DFT results

Nb4MoSn2Si (I4/mcm) | r2SCAN meta-GGA | bulk modulus: 179 GPa
orthorhombic Sc₅As₄Te (Immm, No. 71) | r2SCAN+rVV10 | bulk modulus: 89 GPa
monoclinic Ca₂Ag₂Hg (C2/m, No. 12) | r2SCAN+rVV10 | bulk modulus: 51 GPa
rhombohedral Tb₇CoI₁₂ (R3̄, No. 148) | r2SCAN+rVV10 | bulk modulus: 22 GPa
PbNb6Te8 (P-3) | r2SCAN+rVV10 | bulk modulus: 79 GPa
Ruddlesden–Popper Sr₂FeO₃F | r2SCAN+U | bulk modulus: 109 GPa
PtAsP (P213) | r2SCAN meta-GGA | bulk modulus: 171 GPa
Pd5CuAs (P4/mmm) | r2SCAN meta-GGA | bulk modulus: 166 GPa
cubic HoPt₇ (Fm3̄m, No. 225) | r2SCAN meta-GGA | bulk modulus: 227 GPa
monoclinic Pb₂UO₅ (P2₁/c, No. 14) | r2SCAN+rVV10 | bulk modulus: 87 GPa
tetragonal CaPbSe₂ (P4/mmm, No. 123) | r2SCAN+rVV10 | bulk modulus: 54 GPa
cubic Sc₃₁RhAg₃₂ (Im3̄m, No. 229) | r2SCAN meta-GGA | bulk modulus: 89 GPa